First-principles data

Task: estimate the HSE06 result for the (001) surface of As2 O12 S3 (space group P21/c) (outermost layer O, subsurface 2 O, from the bulk band edges).
Answer: ionization energy 9.81 eV

Task: estimate the HSE06 result for the (011) surface of B1 N1 O1 Sr1 (space group P21/c) (outermost layer SrN, subsurface SrO, from the bulk band edges).
Answer: ionization energy 4.38 eV

Task: estimate the HSE06 result for the (11-20) surface of Br9 Cs3 Y2 (space group R-3c) (outermost layer 2 Br, subsurface 2 Cs, from the bulk band edges).
Answer: ionization energy 6.74 eV

Task: estimate the r²SCAN result for the (100) surface of ordered ZnSe0.75S0.25 (space group P-43m) (outermost layer a half-occupied layer of Zn, subsurface SeS, from the bulk band edges).
Answer: ionization energy 5.66 eV

Q: What does r²SCAN give for the (110) surface of ordered Sn0.5Ge0.5O2 (space group Cmmm) (outermost layer O, subsurface Sn, from the bulk band edges)?
A: The ionization energy is 8.48 eV.

Task: estimate the HSE06 result for the (101) surface of F6 Mg1 V1 (space group P-1) (outermost layer F, subsurface 2 F, from the bulk band edges).
Answer: ionization energy 9.25 eV

Task: estimate the r²SCAN result for the (110) surface of Ag2 Ga2 S1 Se3 (space group C2) (outermost layer S, subsurface Ga, from the bulk band edges).
Answer: ionization energy 5.90 eV

Task: estimate the HSE06 result for the (001) surface of In7GaO12 (space group C2/c) (ending in InO2 over InGaO2, from the bulk band edges).
Answer: ionization energy 7.03 eV

Task: estimate the r²SCAN result for the (103) surface of Sr2Cu3O4Br2 (space group I4/mmm) (ending in half a plane of Cu over O2Br, from the bulk band edges).
Answer: ionization energy 4.40 eV

Task: estimate the r²SCAN result for the (011) surface of As1 Ba1 O6 V1 (space group P21/c) (outermost layer O, subsurface O and BaAs, from the bulk band edges).
Answer: ionization energy 7.45 eV

Task: estimate the r²SCAN+U result for the (001) surface of Co1 F4 Rb2 (space group I4/mmm) (outermost layer RbF, subsurface CoF2, from the bulk band edges).
Answer: ionization energy 4.32 eV

Task: estimate the HSE06 result for the (001) surface of Bi1 Ga1 Ni2 Zr2 (space group I-42d) (outermost layer 2 Ni, subsurface Zr, from the bulk band edges).
Answer: ionization energy 4.30 eV

Task: estimate the HSE06 result for the (001) surface of Sc3WO7 (space group C2221) (ending in Sc2O3 over 2 O, from the bulk band edges).
Answer: ionization energy 3.60 eV

As measured, SiO2 (amorphous) has an ionisation energy of 9.4 eV.
Task: estimate the HSE06 result for the (100) surface of keatite (SiO2) (space group P43212) (ending in O over Si and O, from the bulk band edges).
Answer: ionization energy 9.64 eV

Q: What does r²SCAN give for the (100) surface of beta-ZnP2 (space group P21/c) (ending in Zn over P, from the bulk band edges)?
A: The ionization energy is 4.52 eV.

Task: estimate the HSE06 result for the (100) surface of Li2GeO3 (space group Cmc21) (ending in Li over O, from the bulk band edges).
Answer: ionization energy 7.39 eV